DFT results

Cd4ZnSTe2Se2 (C2); DFT-LDA (remark: doubtful: it includes the strain energy of another functional's geometry); energy of mixing from Cd4ZnSTe4 and Cd4ZnSSe4 in the Imm2 structure: 6.910 meV/atom